DFT results

Rh<sub>2</sub>WO<sub>6</sub> (P321, no. 150)
functional: r²SCAN+U
lattice thermal conductivity along a at 300 K by the Boltzmann equation in r2SCAN+U: 13.34 W/(m K)
lattice thermal conductivity along b at 300 K by the Boltzmann equation in r2SCAN+U: 13.34 W/(m K)
lattice thermal conductivity along c at 300 K by the Boltzmann equation in r2SCAN+U: 19.61 W/(m K)
lattice thermal conductivity in its best direction at 300 K by the Boltzmann equation in r2SCAN+U: 19.61 W/(m K)
free path beyond which half of the heat is carried at 300 K by the Boltzmann equation in r2SCAN+U: 145.0 nm
mean lattice thermal conductivity with one isotope of each element at 300 K by the Boltzmann equation in r2SCAN+U: 15.57 W/(m K)

MnV<sub>5</sub>Cl<sub>12</sub> (P-3m1, no. 164)
functional: r²SCAN+U+rVV10
remark: without scattering by spins
lattice thermal conductivity along a at 300 K by the Boltzmann equation in r2SCAN+U: 5.05 W/(m K)
lattice thermal conductivity along b at 300 K by the Boltzmann equation in r2SCAN+U: 5.05 W/(m K)
lattice thermal conductivity along c at 300 K by the Boltzmann equation in r2SCAN+U: 3.92 W/(m K)
mean lattice thermal conductivity with one isotope of each element at 300 K by the Boltzmann equation in r2SCAN+U: 4.78 W/(m K)
lattice thermal conductivity in its best direction at 300 K by the Boltzmann equation in r2SCAN+U: 5.05 W/(m K)

CoFe3(PO4)4 (Pm)
functional: r²SCAN+U
remark: without scattering by spins
lattice thermal conductivity along a at 300 K by the Boltzmann equation in r2SCAN+U: 6.88 W/(m K)
lattice thermal conductivity along b at 300 K by the Boltzmann equation in r2SCAN+U: 6.77 W/(m K)
lattice thermal conductivity along c at 300 K by the Boltzmann equation in r2SCAN+U: 6.86 W/(m K)
lattice thermal conductivity in its best direction at 300 K by the Boltzmann equation in r2SCAN+U: 6.92 W/(m K)
mean lattice thermal conductivity with one isotope of each element at 300 K by the Boltzmann equation in r2SCAN+U: 6.84 W/(m K)

Fe4O3F5 (Cmcm)
functional: r²SCAN+U
remark: without scattering by spins
lattice thermal conductivity along a at 300 K by the Boltzmann equation in r2SCAN+U: 5.82 W/(m K)
lattice thermal conductivity along b at 300 K by the Boltzmann equation in r2SCAN+U: 8.19 W/(m K)
lattice thermal conductivity along c at 300 K by the Boltzmann equation in r2SCAN+U: 6.53 W/(m K)
lattice thermal conductivity in its best direction at 300 K by the Boltzmann equation in r2SCAN+U: 8.19 W/(m K)
mean lattice thermal conductivity with one isotope of each element at 300 K by the Boltzmann equation in r2SCAN+U: 6.85 W/(m K)

FeNbO<sub>4</sub> (C2/m, no. 12)
functional: r²SCAN+U
remark: without scattering by spins
lattice thermal conductivity along a at 300 K by the Boltzmann equation in r2SCAN+U: 7.87 W/(m K)
lattice thermal conductivity along b at 300 K by the Boltzmann equation in r2SCAN+U: 11.22 W/(m K)
lattice thermal conductivity along c at 300 K by the Boltzmann equation in r2SCAN+U: 7.10 W/(m K)
lattice thermal conductivity in its best direction at 300 K by the Boltzmann equation in r2SCAN+U: 11.22 W/(m K)
mean lattice thermal conductivity with one isotope of each element at 300 K by the Boltzmann equation in r2SCAN+U: 8.78 W/(m K)

NaCuO<sub>2</sub> (Cmcm, no. 63)
functional: r²SCAN+U
lattice thermal conductivity along a at 300 K by the Boltzmann equation in r2SCAN+U: 3.80 W/(m K)
lattice thermal conductivity along b at 300 K by the Boltzmann equation in r2SCAN+U: 4.58 W/(m K)
lattice thermal conductivity along c at 300 K by the Boltzmann equation in r2SCAN+U: 16.38 W/(m K)
lattice thermal conductivity in its best direction at 300 K by the Boltzmann equation in r2SCAN+U: 16.38 W/(m K)
free path beyond which half of the heat is carried at 300 K by the Boltzmann equation in r2SCAN+U: 9.2 nm
mean lattice thermal conductivity with one isotope of each element at 300 K by the Boltzmann equation in r2SCAN+U: 8.32 W/(m K)

NaMnInF6 (P42nm)
functional: r²SCAN+U
remark: without scattering by spins
lattice thermal conductivity along a at 300 K by the Boltzmann equation in r2SCAN+U: 3.25 W/(m K)
lattice thermal conductivity along b at 300 K by the Boltzmann equation in r2SCAN+U: 3.25 W/(m K)
lattice thermal conductivity along c at 300 K by the Boltzmann equation in r2SCAN+U: 3.40 W/(m K)
lattice thermal conductivity in its best direction at 300 K by the Boltzmann equation in r2SCAN+U: 3.40 W/(m K)
mean lattice thermal conductivity with one isotope of each element at 300 K by the Boltzmann equation in r2SCAN+U: 3.30 W/(m K)

Cu<sub>2</sub>Ta<sub>3</sub>NbO<sub>11</sub> (P2<sub>1</sub>, no. 4)
functional: r²SCAN+U
lattice thermal conductivity along a at 300 K by the Boltzmann equation in r2SCAN+U: 1.78 W/(m K)
lattice thermal conductivity along b at 300 K by the Boltzmann equation in r2SCAN+U: 2.18 W/(m K)
lattice thermal conductivity along c at 300 K by the Boltzmann equation in r2SCAN+U: 1.69 W/(m K)
lattice thermal conductivity in its best direction at 300 K by the Boltzmann equation in r2SCAN+U: 2.18 W/(m K)
free path beyond which half of the heat is carried at 300 K by the Boltzmann equation in r2SCAN+U: 10.3 nm
mean lattice thermal conductivity with one isotope of each element at 300 K by the Boltzmann equation in r2SCAN+U: 1.87 W/(m K)

NaTi<sub>2</sub>BrCl<sub>8</sub> (C2/c, no. 15)
functional: r²SCAN+U+rVV10
lattice thermal conductivity along a at 300 K by the Boltzmann equation in r2SCAN+U: 0.52 W/(m K)
lattice thermal conductivity along b at 300 K by the Boltzmann equation in r2SCAN+U: 0.49 W/(m K)
lattice thermal conductivity along c at 300 K by the Boltzmann equation in r2SCAN+U: 0.75 W/(m K)
share of the heat-carrying phonons' scattering that is by four-phonon collisions at 300 K by the Boltzmann equation in r2SCAN+U: 22.0 %
free path beyond which half of the heat is carried at 300 K by the Boltzmann equation in r2SCAN+U: 4.6 nm
mean lattice thermal conductivity with one isotope of each element at 300 K by the Boltzmann equation in r2SCAN+U: 0.61 W/(m K)

K<sub>3</sub>MoO<sub>4</sub> (P-1, no. 2)
functional: r²SCAN+U
remark: without scattering by spins
lattice thermal conductivity along a at 300 K by the Boltzmann equation in r2SCAN+U: 1.66 W/(m K)
lattice thermal conductivity along b at 300 K by the Boltzmann equation in r2SCAN+U: 1.46 W/(m K)
lattice thermal conductivity along c at 300 K by the Boltzmann equation in r2SCAN+U: 1.17 W/(m K)
lattice thermal conductivity in its best direction at 300 K by the Boltzmann equation in r2SCAN+U: 1.86 W/(m K)
mean lattice thermal conductivity with one isotope of each element at 300 K by the Boltzmann equation in r2SCAN+U: 1.48 W/(m K)

TlCuO (I4/m, no. 87)
functional: r²SCAN+U
lattice thermal conductivity along a at 300 K by the Boltzmann equation in r2SCAN+U: 0.64 W/(m K)
lattice thermal conductivity along b at 300 K by the Boltzmann equation in r2SCAN+U: 0.64 W/(m K)
lattice thermal conductivity along c at 300 K by the Boltzmann equation in r2SCAN+U: 0.68 W/(m K)
lattice thermal conductivity in its best direction at 300 K by the Boltzmann equation in r2SCAN+U: 0.68 W/(m K)
free path beyond which half of the heat is carried at 300 K by the Boltzmann equation in r2SCAN+U: 7.2 nm
mean lattice thermal conductivity with one isotope of each element at 300 K by the Boltzmann equation in r2SCAN+U: 0.65 W/(m K)

HfV<sub>3</sub>O<sub>8</sub> (Pc, no. 7)
functional: r²SCAN+U
remark: without scattering by spins
lattice thermal conductivity along a at 300 K by the Boltzmann equation in r2SCAN+U: 2.76 W/(m K)
lattice thermal conductivity along b at 300 K by the Boltzmann equation in r2SCAN+U: 2.48 W/(m K)
lattice thermal conductivity along c at 300 K by the Boltzmann equation in r2SCAN+U: 2.94 W/(m K)
lattice thermal conductivity in its best direction at 300 K by the Boltzmann equation in r2SCAN+U: 3.11 W/(m K)
mean lattice thermal conductivity with one isotope of each element at 300 K by the Boltzmann equation in r2SCAN+U: 2.71 W/(m K)

PbCoSiO<sub>4</sub> (P2<sub>1</sub>, no. 4)
functional: r²SCAN+U
remark: without scattering by spins
lattice thermal conductivity along a at 300 K by the Boltzmann equation in r2SCAN+U: 1.03 W/(m K)
lattice thermal conductivity along b at 300 K by the Boltzmann equation in r2SCAN+U: 1.10 W/(m K)
lattice thermal conductivity along c at 300 K by the Boltzmann equation in r2SCAN+U: 1.06 W/(m K)
lattice thermal conductivity in its best direction at 300 K by the Boltzmann equation in r2SCAN+U: 1.20 W/(m K)
mean lattice thermal conductivity with one isotope of each element at 300 K by the Boltzmann equation in r2SCAN+U: 1.06 W/(m K)

ScMoO<sub>2</sub> (C2/c, no. 15)
functional: r²SCAN+U
remark: without scattering by spins
lattice thermal conductivity along a at 300 K by the Boltzmann equation in r2SCAN+U: 27.44 W/(m K)
lattice thermal conductivity along b at 300 K by the Boltzmann equation in r2SCAN+U: 20.27 W/(m K)
lattice thermal conductivity along c at 300 K by the Boltzmann equation in r2SCAN+U: 21.42 W/(m K)
lattice thermal conductivity in its best direction at 300 K by the Boltzmann equation in r2SCAN+U: 27.89 W/(m K)
mean lattice thermal conductivity with one isotope of each element at 300 K by the Boltzmann equation in r2SCAN+U: 24.63 W/(m K)

KFePtO4 (Pmmn)
functional: r²SCAN+U
remark: without scattering by spins
lattice thermal conductivity along a at 300 K by the Boltzmann equation in r2SCAN+U: 13.93 W/(m K)
lattice thermal conductivity along b at 300 K by the Boltzmann equation in r2SCAN+U: 2.40 W/(m K)
lattice thermal conductivity along c at 300 K by the Boltzmann equation in r2SCAN+U: 8.54 W/(m K)
lattice thermal conductivity in its best direction at 300 K by the Boltzmann equation in r2SCAN+U: 13.93 W/(m K)
mean lattice thermal conductivity with one isotope of each element at 300 K by the Boltzmann equation in r2SCAN+U: 8.41 W/(m K)